First-principles data

vdW-DF-cx predicts that PdPtNiTe$_{6}$ [P312] (remark: doubtful: it includes the strain energy of another functional's geometry) has a formation enthalpy of -0.3 eV atom⁻¹. r2SCAN gives Sr$_{5}$NbV$_{3}$O$_{15}$ [P3m1] a formation enthalpy of -3.1 eV atom⁻¹. r2SCAN gives InGaAl2S6 [R3] a formation enthalpy of -0.9 eV atom⁻¹. PBEsol gives FePt$_{2}$ [I4$_{1}$/amd] a formation enthalpy of -0.2 eV atom⁻¹. vdW-DF2 gives ordered Mg$_{0.8}$Zn$_{0.2}$Cu [P4/mmm] (remark: doubtful: it includes the strain energy of another functional's geometry) a formation enthalpy of -0.1 eV atom⁻¹. r2SCAN+SOC predicts that Ta$_{5}$MoN$_{6}$ [P$\bar{6}$] has a formation enthalpy of -1.1 eV atom⁻¹. r2SCAN gives Ta$_{4}$Nb$_{4}$Ru [I4/mmm] a formation enthalpy of -0.1 eV atom⁻¹. Experimentally, GaP (cubic, F-43m) has a formation enthalpy of -102 kJ/mol. r2SCAN-L gives GaP [P4$_{2}$/mnm] a formation enthalpy of -0.4 eV atom⁻¹. r2SCAN gives Zr$_{3}$Ir [Pm$\bar{3}$n] a formation enthalpy of -0.5 eV atom⁻¹. SevenNet-0 (machine-learned potential) predicts that the rubidium rhodium chloride Rb3RhCl6 [P-3m1] has a formation enthalpy of -1.5 eV atom⁻¹. r2SCAN predicts that In3Ga2Sn2 [C2/m] (remark: doubtful: it includes the strain energy of another functional's geometry) has a formation enthalpy of 0.1 eV atom⁻¹. r2SCAN predicts that Zr$_{4}$NbZn$_{3}$ [P4/mmm] has a formation enthalpy of -0.2 eV atom⁻¹. LDA gives Y$_{3}$GeTe$_{2}$ [Immm] (remark: doubtful: it includes the strain energy of another functional's geometry) a formation enthalpy of -1.4 eV atom⁻¹. PET-MAD-S 1.6 (machine-learned potential) gives Pd$_{2}$Pb [Pnma] a formation enthalpy of -0.3 eV atom⁻¹. r2SCAN predicts that Co$_{5}$Pd [P$\bar{3}$m1] has a formation enthalpy of 0.0 eV atom⁻¹. PET-MAD-S 1.6 (machine-learned potential) predicts that W$_{2}$Pt$_{2}$AgAu [Imma] has a formation enthalpy of -0.1 eV atom⁻¹. PBEsol gives SrY$_{4}$Se$_{5}$ [C2/m] a formation enthalpy of -1.9 eV atom⁻¹. PET-MAD-S 1.6 (machine-learned potential) gives W$_{4}$Rh$_{5}$Zn [P4/mmm] a formation enthalpy of -0.2 eV atom⁻¹. vdW-DF-cx predicts that CsKTe$_{3}$ [Cmc2$_{1}$] has a formation enthalpy of -0.8 eV atom⁻¹. rMS-RPBEl gives TiPdZn$_{2}$ [F$\bar{4}$3m] (remark: doubtful: it includes the strain energy of another functional's geometry) a formation enthalpy of -0.4 eV atom⁻¹. PET-OMat-S+D3(BJ) (machine-learned potential) gives AsSeCl [C2/m] a formation enthalpy of -0.5 eV atom⁻¹. PET-OMAD-S (machine-learned potential) predicts that Ta$_{3}$Nb$_{5}$C$_{6}$Si$_{2}$ [P3m1] has a formation enthalpy of -0.6 eV atom⁻¹. PET-MAD-S 1.6 (machine-learned potential) predicts that Fr$_{2}$Na$_{3}$Br$_{5}$ [C2/m] has a formation enthalpy of -1.9 eV atom⁻¹. PBEsol gives ScAg2Zn [Cmcm] a formation enthalpy of -0.2 eV atom⁻¹. r2SCAN gives Mn$_{2}$Hf$_{2}$ZrS$_{8}$ [C2] a formation enthalpy of -1.6 eV atom⁻¹. SCAN gives In$_{4}$Al$_{2}$AsSb$_{5}$ [C2] (remark: doubtful: it includes the strain energy of another functional's geometry) a formation enthalpy of -0.2 eV atom⁻¹. OFR2 gives RbSnCl3 [P21/m] a formation enthalpy of -1.5 eV atom⁻¹. rVV10 predicts that Ru$_{3}$Ni$_{2}$Cu [C2] (remark: doubtful: it includes the strain energy of another functional's geometry) has a formation enthalpy of 0.2 eV atom⁻¹. rVV10 gives GeBi$_{2}$S$_{2}$Te$_{2}$ [R3m] a formation enthalpy of -0.3 eV atom⁻¹. r2SCAN-L gives Sc$_{2}$Ag$_{2}$Al [Cmmm] (remark: doubtful: it includes the strain energy of another functional's geometry) a formation enthalpy of -0.3 eV atom⁻¹. r2SCAN+SOC gives Ti$_{3}$W$_{4}$ [R$\bar{3}$m] a formation enthalpy of 0.0 eV atom⁻¹. PBEsol predicts that Sc4SnC2Se [P-6m2] has a formation enthalpy of -1.0 eV atom⁻¹.